Calculated properties

C16H24CoKO10 [R3] | r2SCAN+rVV10 | electrons per atom (filled shells, K 3p): 6.0 | band centre from the valence band top (filled shells, K 3p): -12.22 eV | electrons per atom (filled shells, Co 3d): 7.8 | band centre from the valence band top (filled shells, Co 3d): -1.52 eV | electrons per atom (filled shells, H 1s): 0.7 | band centre from the valence band top (filled shells, H 1s): -5.64 eV